DFT (r2SCAN) predicts that an O atom (bonded to 2 In and 1 Ga; 2.84 Å from the defect) at an O vacancy holding one H (charge -1; as H on metal; the missing O was bonded to 2 Ga and 1 Zn; nearest metals Zn at 1.7 Å, Ga at 1.7 Å, Ga at 2.9 Å, Ga at 3.5 Å and In at 3.8 Å) in underdense amorphous InGaZnO4 of density 4.75 g/cm³ (remark: not checked against measurements; a learned potential made the glass; metals trap two of the electrons, and in HSE06 such forms are almost never as stable as charge +1; without the cell's charged background, about 0.2 eV higher per unit of positive charge; with the core hole its sign may differ) has an initial-state chemical shift of the O 1s binding energy from its mean in the defect-free film of -0.34 eV and an initial-state O 1s core-level shift (CLS) from the same atom's binding energy in the pristine structure of -0.20 eV.